crystal & method & ΔHf [eV/atom] \\
\hline
chalcopyrite AlLiTe2 & PET-MAD-S 1.6+D3(BJ) (machine-learned potential) & -0.9 \\